First-principles data

Task: estimate the r²SCAN+D3(BJ) result for CaMgTi4O10 (space group Amm2) (under uniaxial strain of +1% in the [001] direction, other dimensions fixed).
Answer: hole mass (harmonic mean over directions) 2.364 m_e, energy relative to the unstrained cell 0.542 meV/atom and uniaxial stress, positive in tension 1.252 GPa

Task: estimate the GGA-PBEsol result for Mg2Sc2Cu (space group I4/mmm).
Answer: density of states within about 0.2 eV of the Fermi level 0.849 states/eV per atom, shear modulus (Hill average) 31.63 GPa, Young's modulus (Hill average) 80.02 GPa, elastic constant C11 101.0 GPa, elastic constant C12 34.09 GPa and elastic constant C13 46.86 GPa

Q: What does HSE03 give for MgTi2B6 (space group P6/mmm)?
A: The density of states within about 0.2 eV of the Fermi level is 0.171 states/eV per atom.

Task: estimate the r²SCAN+D3(BJ) result for C4H6N2S2Sn (space group Pmmn) (at 4 GPa).
Answer: hole mass (harmonic mean over directions) 2.107 m_e

Task: estimate the PET-OMAD-S (machine-learned potential) result for CaAl2Sb2 (space group R-3m).
Answer: shear modulus (Hill average) 28.75 GPa, Young's modulus (Hill average) 71.85 GPa, elastic constant C11 96.23 GPa, elastic constant C12 24.51 GPa, elastic constant C13 29.72 GPa and elastic constant C33 72.60 GPa

Task: estimate the PBEsol+D3(BJ) result for CaS2C2O6H6 (space group R-3).
Answer: calculated band gap 5.14 eV

Task: estimate the vdW-DF-cx result for ZnInGaSe3Te (space group P1) (P1 atomic arrangement with 50% mixed pairs).
Answer: calculated band gap 0.82 eV

Task: estimate the rev-vdW-DF2+U result for Sr2FeTaO6 (space group P4/mmm) ((001)-plane biaxial strain: +2%).
Answer: net moment 0.50 μB per atom

Q: What does HSE06+D3(BJ) give for C5H5Br2N (space group Pca21) (at 4.5 GPa)?
A: The calculated band gap is 3.13 eV.

Q: What does GAM give for In4AlP4Sb (space group Imm2) (remark: without LO-TO splitting)?
A: The top optical phonon is 382 cm⁻¹.

Q: What does optB88-vdW give for Mo2VSe6 (space group C2/m)?
A: The density of states within about 0.2 eV of the Fermi level is 0.435 states/eV per atom, the spin polarisation near the Fermi level is 39.84 % and the largest spin moment on one atom is 0.572 μB.

Q: What does LDA (VWN) give for HfAlGe (space group Cmcm) (+1.5% biaxial strain in the (001) plane)?
A: The density of states within about 0.2 eV of the Fermi level is 0.423 states/eV per atom.